- PtPd₅(010) surface [C2/m, monoclinic], slab thickness = 8.2 Å: PET-MAD-S 1.6 (machine-learned potential) surface energy 1.83 J/m²
- FeCo₅(101) surface [P4/mmm, tetragonal], slab thickness = 14.3 Å: MACE-MPA-0 (machine-learned potential) surface energy 2.44 J/m²
- L12 YPd₃(111) surface [Pm3̄m, cubic], slab thickness = 11.7 Å: HSE06 (remark: doubtful: it includes the strain energy of another functional's geometry) surface energy 1.41 J/m²
- MgZn₂S₂Se(100) surface [Imm2, orthorhombic], slab thickness = 5.8 Å: PBEsol surface energy 0.52 J/m²
- Pb₅Sn₂S₇(010) surface [P1̄, triclinic], slab thickness = 13.0 Å: r2SCAN (remark: doubtful: it includes the strain energy of another functional's geometry) surface energy 0.19 J/m²
- NbCu2 [P6/mmm], (11-20) surface, 10.6 Å film: HSE06 (remark: doubtful: it includes the strain energy of another functional's geometry) surface energy 2.26 J/m²
- ZrPdAg(112̄0) surface [P6₃/mmc, hexagonal], slab thickness = 7.1 Å: r2SCAN surface energy 1.47 J/m²
- Hf₃NbN₄(112̄0) surface [R3̄m, rhombohedral], slab thickness = 7.9 Å: PBEsol surface energy 2.90 J/m²
- Pt₆Cu₅Al(010) surface [Cmmm, orthorhombic], slab thickness = 5.9 Å: PBEsol surface energy 2.13 J/m²
- VCr₂(010) surface [Cmcm, orthorhombic], slab thickness = 18.2 Å: PBEsol surface energy 3.33 J/m²
- CoSn₄(001) surface [I4₁/acd, tetragonal], slab thickness = 5.8 Å: LDA (remark: doubtful: it includes the strain energy of another functional's geometry) surface energy 0.63 J/m²
- Ti2Pt3Cu3 [R32], (10-10) surface, 10.1 Å film: PET-OMat-S (machine-learned potential) surface energy 1.77 J/m²
- AgCuAu₂Sn₂(001) surface [Immm, orthorhombic], slab thickness = 20.3 Å: PBEsol surface energy 0.79 J/m²
- Ti6CuTe2 [P-62m], (10-10) surface, 6.1 Å film: HISS (remark: doubtful: it includes the strain energy of another functional's geometry) surface energy 1.49 J/m²
- CaRu₂Ga₃(110) surface [Cmcm, orthorhombic], slab thickness = 6.0 Å: r2SCAN surface energy 1.41 J/m²
- Sr₂Au₃Ga₆(101̄0) surface [P6̄2m, hexagonal], slab thickness = 20.3 Å: MACE-MPA-0 (machine-learned potential) surface energy 0.71 J/m²